Simulation summary

[PBEsol] cubic HfPtSi [F4̄3m]: harmonic mean of the directional hole effective masses = 0.459 m_e, Voigt–Reuss–Hill shear modulus = 72.56 GPa, Hill-averaged Young's modulus = 191.3 GPa, elastic tensor component C11 = 247.1 GPa, elastic tensor component C12 = 139.9 GPa
[PBEsol] gamma′-Fe₄C, +2.4% uniaxial strain parallel to [110]: magnetic moment per atom = 1.6 Bohr magnetons per atom
[PBE] TiSe₂ (titanium diselenide), free-standing 2D crystal, biaxially strained in plane by +1%: work function = 5.4 eV
[PBEsol] zinc-blende boron phosphide [F4̄3m]: unit-cell parameter a = 4.521 Å, density ρ = 3.004 g/cm3, average nearest-neighbor distance = 1.957 Å; vs observed: a = 4.537 Å (zinc blende), density = 2.97 g/cm³ (cubic, theoretical density)